DFT results

NaCl-type CaTe / r2SCAN+rVV10 / volumetric mass density 4.35 g/cm³ / cohesive energy (E$_{coh}$) 4.29 eV per atom [measured: density = 4.33 g/cm³ (B1), cohesive energy = 662 kJ/mol (heats of formation)]